With r2SCAN, we obtain for orthorhombic GaMn8Ge3 (Amm2) an average bond length from Ga to its 9 closest atoms of 2.633 Å.

With r2SCAN, we obtain for orthorhombic GaMn4Ge (Cmcm) an average bond length from Ga to its 9 closest atoms of 2.639 Å.